Calculated properties

| Compound | Symmetry | System | Method | Remark | Result |
|---|---|---|---|---|---|
| CaTiO$_{3}$ perovskite (1 Mg_Ti + 1 O vacancy per 8 f.u.) | - | most stable arrangement identified, P1 cell fully relaxed at 0 GPa | DFT (PBEsol) | not checked against measurements | lowest optical phonon frequency ω(Γ) for the 39-atom cell with no LO-TO correction 52 cm⁻¹; highest zone-centre optical phonon frequency in the 39-atom cell without LO-TO splitting 870 cm⁻¹ |
| reaction SO$_{2}$(OH)⁺(g) → SO(OH)(g) + O⁺(g) | - | - | ωB97M-V//ωB97X-D3(BJ) | not checked against measurements | 0 K dissociation energy 7.96 eV |
| La$_{3}$MgBi$_{5}$ | P6$_{3}$/mcm, hexagonal | r²SCAN geometry | r2SCAN with spin–orbit coupling + Boltzmann transport with a constant relaxation time | the same calculation in r2SCAN missed its lab check on Hall coefficients for a constant mean free path; without dispersion, so weakly bound layers or chains may lie too far apart; a component's sign depends on the scattering that is assumed | weak-field ordinary Hall coefficient at 295 K with the magnetic field along the a axis -13.2 ×10⁻¹⁰ m³/C; ordinary weak-field Hall coefficient at 295 K with the field along the c axis (negative for electron-like carriers) 1.55 ×10⁻¹⁰ m³/C; directionally averaged low-field Hall coefficient R$_{0}$ at T = 295 K -8.26 ×10⁻¹⁰ m³/C |
| germanium | - | $\mathrm{V_{Ge}}$-$\mathrm{V_{Ge}}$ complex, at the measured lattice, charge -1, spin 1/2, about Cs symmetry, nucleus: Ge with 3 Ge at 2.48 to 2.50 Å, 3.42 Å from the atom with the most spin | hybrid DFT (HSE06) | this charge is never the stable one; may be spin-contaminated | Voronoi spin population of the atom 0.180 electrons; s-projected spin magnetization within the atom's PAW sphere 0.038 electrons; net p-electron spin within the atom's projector augmented-wave sphere 0.068 electrons; d contribution to the site's PAW-sphere spin magnetisation 0.002 electrons |
| RuAl | Pm-3m | Mn on Ru's site at the antiphase boundary on (110), with a shift of 1/2[1-11], after sliding sideways from the ideal structure | RPBE on r2SCAN geometries | not checked against measurements | ΔE$_{seg}$ (site adjacent to the fault plane, nearest position, negative = segregation favored) 0.201 eV; E$_{seg}$ at the most stable site near the fault, negative for binding -0.045 eV |
| reaction Ru(PhEt)* → Ru* + PhEt* on Ru(10-11) | - | PhEt: ethylbenzene | harmonic transition-state theory on RPBE//rev-vdW-DF2 | close to its periodic image, so may depend on the cell's size; DFT didn't follow the whole path | decadic logarithm of the forward rate coefficient in s⁻¹ at 200 °C -5.1; decadic logarithm of the forward rate coefficient in s⁻¹ at 300 °C -2.1; decadic logarithm of the forward rate coefficient in s⁻¹ at 400 °C -0.1; log10 of the site-normalized backward rate constant in s⁻¹ at unit coverages, 300 °C 0.4 |
| clean Si(001)-2×1, calculated in a cell of four dimers | - | reaction SiH4(g) → SiH3* + H* (dissociative adsorption) at the two atoms of one dimer (bare Si and bare Si), 1.18 nm² cell | rev-vdW-DF2//r2SCAN+rVV10 | not checked against measurements | E$_{ads}$ of the unreacted molecule (negative = bound) -0.36 eV; reaction energy relative to the separated reactants -2.00 eV |
| interstitial O in amorphous In-Ga oxide (In:Ga = 1:2) | - | at a site where it rests at charge 0 as a peroxide ion, with O bonded to Ga at 1.93 Å, In at 2.58 Å, and O bonded to In at 2.09 Å, In at 2.22 Å | DFT (r2SCAN) | a learned potential made the glass; not checked against measurements, and a related check on crystals missed; the RPA puts such levels lower in energy; one site in one model | transition level (0/−2) below E$_{c}$ 0.87 eV |
| pair of neutral Ag and Hf atoms in vacuum | - | lowest state found, referenced to the free atoms | scalar-relativistic r2SCAN | not checked against measurements; lacks spin-orbit coupling, which matters here | interatomic potential at 1.8 Å 5.690 eV; interatomic potential at 2 Å 1.445 eV; interatomic potential at 2.2 Å -0.446 eV; interatomic potential at 2.4 Å -1.261 eV |
| interstitially incorporated Cu in amorphous Zr$_{2}$Al$_{2}$O$_{7}$ | - | energetically preferred site of each cell, arithmetic mean over cells | DFT (r2SCAN) | not checked against measurements; a learned potential made the glass | double donor level (+2/+1) above E$_{v}$ 1.75 eV |
| indium phosphide | - | $\mathrm{Sn_{P}}$ center, -1 charge state, 1 × 10²⁰ defects per cm³, excluding phonon scattering by free carriers | HSE06 (partly with r2SCAN force constants) + T-matrix and Boltzmann transport | the same calculation in r2SCAN missed its lab check on dopants that give free carriers; the defect's scattering is probably a little low | mean inverse phonon lifetime at 0.5 THz from defect-induced force-constant changes alone 0.018 ns⁻¹; mean inverse phonon lifetime at 1 THz from defect-induced force-constant changes alone 0.45 ns⁻¹; mean inverse phonon lifetime at 1.5 THz from defect-induced force-constant changes alone 7.6 ns⁻¹; mean inverse phonon lifetime at 2 THz from defect-induced force-constant changes alone 65 ns⁻¹; mean inverse phonon lifetime at 3 THz from defect-induced force-constant changes alone 42 ns⁻¹ |
| hydroxylated monoclinic ZrO$_{2}$($\bar{1}$11) facet bearing 4.5 bridging OH groups per square nanometer | - | reaction [C4H8O]H* + Hf(NMe2)4 → [C4H8O]Hf(NMe2)3* + HNMe2 (Hf(NMe2)4 = tetrakis(dimethylamido)hafnium) at a full inhibitor layer of butanal (bound by butanal + H* → C4H9O*; 3.0 per nm²), less one molecule per cell,, surface cell area 1.33 nm² | rev-vdW-DF2//r2SCAN+rVV10 | not checked against measurements; an unconfirmed saddle | transition-state level, with the zero of energy at the separated reactants -0.60 eV; activation energy from the adsorbed state 0.90 eV |
| bare C54-TiSi2(001) | - | F atom (bonded to Mo) of intact adsorbed MoF6, coverage 0.64 per nm² | PBEsol ΔSCF on r2SCAN+rVV10 geometries | not checked against measurements; the thin slab distorts; the surface is metastable, as it has a lower form; partly dissociated, with a bond stretched by over 18%; at best metastable, as a reacted form is lower; a bond of the surface opens | BE(F 1s) + Φ(adsorbate-free surface) − BE(F 1s, F bonded to Mo in MoF$_{6}$ gas) -5.57 eV |
| elementary step SiH$_{2}$Cl$_{2}$* → SiHCl$_{2}$* + H* on NiSi(111) (Ni/Si termination, Si precoverage 2.6 nm⁻²) | - | supercell area of 1.16 nm² | r2SCAN+rVV10//rev-vdW-DF2 | not checked against measurements | ΔE$_{rxn}$ (species adsorbed separately) -0.83 eV |
| Lu-doped tetragonal (P42/nmc) HfO$_{2}$ with Lu on 12.5% of cation sites and compensating vacancies on 3.12% of O sites | - | stress-free, Hf$_{28}$Lu$_{4}$O$_{62}$ SQS supercell, one configuration | DFT (LDA) | the same calculation in r2SCAN+rVV10 missed its lab check | energy above the polar orthorhombic phase (Pca2_1) -9.4 meV per formula unit |
| theta-copper dialuminide | I4/mcm, tetragonal | $\mathrm{Mn_{Cu}}$ center | RPBE | not checked against measurements | trace of the relaxation volume tensor 0.4 Å^3; local moment of the impurity atom 2.1 μB; total magnetization change on defect formation 2.5 μB; strain derivative of the formation energy under tensile biaxial strain in the (001) plane -23 meV/%; strain derivative of the defect formation energy under uniaxial tension along [100] -7 meV/% |
| wurtzite ZnO | P63mc | Na on Zn's site next to S on O's site, charge +3, atom: Na with 6 O at 2.17 to 2.51 Å, 4 Zn at 2.64 to 2.77 Å and 1 S at 2.65 Å, part of the defect | HSE06 ΔSCF on r2SCAN geometries | such values missed their lab check, which had only other elements | Na 1s XPS chemical shift vs. Na on the Zn site (q = -1) 3.01 eV |
| hydroxylated α-Al$_{2}$O$_{3}$(0001) surface with 15.3 bridging OH groups per nm² | - | band of the rock of CH3 bonded to C (the lower in wavenumber of 2 such; 2 modes per cell) at the reacting site after the step O-H* + Hf(MeCp)2Me(OMe) → O-Hf(MeCp)2(OMe)* + CH4, 1.4 nm² surface cell | r2SCAN+rVV10 | such values missed their lab check in r2SCAN+rVV10; the product may have lower forms | harmonic frequency ω of the band's lowest-frequency mode 985 cm⁻¹; max. harmonic freq. in the band 991 cm⁻¹ |
| LaF3(0001) | - | ligand transfer F* + Si(CH3)4 → CH3* + SiF(CH3)3, which hands CH3 to a top La atom (originally bonded to 9 F), 1.33 nm² cell | rev-vdW-DF2//r2SCAN+rVV10 | not checked against measurements; other bonds change too | ΔE$_{r}$ from isolated reactants to desorbed products 1.38 eV; energy of the adsorbed product state with respect to the separated reactants 1.42 eV |
| B substituting for one Ru atom at a depth of 2.2 Å in Ru/Si-terminated RuSi(110) (CsCl structure) | - | optimized geometry has B off its nominal site | RPBE on rescaled rev-vdW-DF2 geometries | the same calculation in rev-vdW-DF2 missed its lab check on pure metals | substitutional incorporation energy (B source: gaseous BH$_{3}$ minus 3/2 H$_{2}$, Ru sink: crystalline Ru) 1.94 eV; seg. energy (ref. like site at depth 4.2 Å, negative favors this site) -0.97 eV |
| Ag_3 on the (101) face of α-cristobalite SiO$_{2}$, single silanol number 4.9 OH/nm² | - | adsorption only, no surface reaction | DFT (PBEsol) | the same calculation in r2SCAN+rVV10 missed its lab check; may include a change of the surface itself | energy of the heaped or upright form less the flat-lying form -0.10 eV |
| adsorbate-free Rh(111) | - | Al atom (in AlCl2; bonded to 2 Cl, and to 3 Rh of the surface) of the adsorbed product of the step AlCl3 → AlCl2* + Cl*, coverage 1.01 × 10¹⁴ cm⁻² | r2SCAN ΔSCF on r2SCAN+rVV10 geometries | not checked against measurements; the product may have lower forms | XPS chemical shift of Al 2p3/2 vs. Al bonded to 3 Cl in AlCl$_{3}$(g) (adsorbate-free surface work function added) -4.49 eV; initial-state component of the Al 2p3/2 XPS chemical shift with respect to Al coordinated by 3 Cl in gaseous AlCl$_{3}$, after addition of the adsorbate-free substrate's work function -1.29 eV; Al 2p3/2 binding-energy shift due to final-state effects, relative to aluminum bonded to 3 chlorine atoms in gaseous AlCl$_{3}$, after adding the work function of the surface without adsorbates -3.20 eV |
| o-hafnium oxide | Pca2$_{1}$, orthorhombic | $\mathrm{Be_{Hf}}$ center | hybrid DFT (HSE06) | this charge state isn't settled | minimum Be–O interatomic distance in charge state -2 1.55 Å; off-centre displacement of the Be atom at charge -2 1.04 Å |
| InGaZnO$_{4}$ (amorphous, quench rate = 3 K/ps) | - | O atom (bonded to 2 In and 2 Zn; 2.94 Å from the defect) at interstitial H (charge -1; as a hydroxyl; nearest metals Ga at 2.4 Å, Zn at 2.5 Å, Zn at 2.6 Å, In at 2.7 Å and In at 2.8 Å) | DFT (r2SCAN) | not checked against measurements; a learned potential made the glass; metals trap two of the electrons, and in HSE06 such forms are almost never as stable as charge +1; includes a lasting rearrangement of the glass; without the cell's charged background, about 0.2 eV higher per unit of positive charge; with the core hole its sign may differ | initial-state O 1s core-level shift (CLS) from the mean O binding energy in the defect-free film -0.19 eV; initial-state contribution to the O 1s binding energy shift, referenced to the same atom with no defect present 0.01 eV |
| 4H-silicon carbide | - | $\mathrm{O_{i}}$ center, lowest-energy structure taken separately for each charge | DD-r2SCAN | not checked against measurements | relaxation volume of the defect with charge 0 9.8 Å^3; dE_f/dε for biaxial strain in the (001) plane, tension positive, q = 0 -51 meV/%; lowest slope of formation energy vs. tensile strain among defect orientations, uniaxial stress along [100], charge 0 -36 meV/%; strain derivative of the defect formation energy for uniaxial stress along [100] (tensile strain positive), charge state 0, maximum over defect orientations 10 meV/% |
| the reactant complex of the gas-phase ligand exchange Al(CH3)2Cl + AlH3 → AlH(CH3)2 + AlH2Cl | - | singlet | PW6B95-D3(BJ)//ωB97X-D3(BJ) | not checked against measurements | enthalpy relative to the separated reactants at 298 K -111.8 kJ mol⁻¹ |
| gas-phase dissociative ionization e⁻ + BiPh3 → BiPh2 + Ph⁺ + 2 e⁻ | - | - | PBE0-D3(BJ)//ωB97X-D3(BJ) | not checked against measurements | thermochemical threshold at 0 K 10.86 eV |
| dissociation of gas-phase MoOCl$_{2}$⁺ into MoCl$_{2}$⁺ and O | - | - | ωB97M-V//ωB97X-D3(BJ) | not checked against measurements | 0 K dissociation energy 5.87 eV |
| amorphous HfO2 on amorphous SiO2 | - | Si atom (bonded to 4 O at 1.63 to 1.65 Å; 0.2 Å into the amorphous HfO2 from the interface) in a stack | hybrid DFT (HSE06) | one small model of the interface | q_Si (IAO, ground state) 1.75 e |
| gaseous MoO2Cl(OMe2) | - | name: chloro(dimethyl ether)dioxomolybdenum | ωB97M-V//ωB97X-D3(BJ) | not checked against measurements; a ground state's spin is unsure | AEA to a weakly bound anionic complex of fragments 1.61 eV |
| B-doped wurtzite GaN with B on 16.7% of cation sites | - | (0001) layer biaxially strained by 0%, one quasi-random Ga$_{40}$B$_{8}$N$_{48}$ structure, one polar domain | r2SCAN+rVV10 | not checked against measurements; functionals disagree widely | piezoelectric coefficient e$_{33}$ -0.02 C m⁻² |
| amorphous In-Ga-Zn-O (In:Ga:Zn = 1:1:2) | - | Zn atom (bonded to 4 O; to 5 O without the defect; 3.99 Å from the defect) at an O vacancy holding two H (charge 0; as two H on metals; the missing O was bonded to 2 In and 2 Zn; nearest metals Zn at 2.1 Å, Zn at 2.2 Å, In at 2.2 Å, In at 2.5 Å and Zn at 3.5 Å) | LAK on r2SCAN geometries | such values missed their lab check; a learned potential made the glass | C_Q(⁶⁷Zn) -18.7 MHz |